Simulation summary

HSE06-D3(BJ)//r2SCAN+rVV10 predicts that the reaction O-BEt2* + NH3 → O-BEt(NH2)* + C2H6 (co-reactant's ligand exchange; following O-H* + BEt3 → O-BEt2* + C2H6; the grafted B is bonded to one O of the surface) on α-cristobalite SiO$_2$(101) surface with 4.9 single silanol groups/nm² (1.63 nm² supercell) (remark: not checked against measurements) has an adsorption energy prior to reaction (negative values indicate binding) of -0.89 eV, a ΔE$_{rxn}$ (separated reactants → separated products) of -1.22 eV, a ΔE from infinitely separated reactants to infinitely separated products for the best of the sites tested of -1.30 eV, a reaction energy from isolated reactants to adsorbed products (before desorption) of -1.19 eV and a desorption energy of the gas-phase product of -0.04 eV.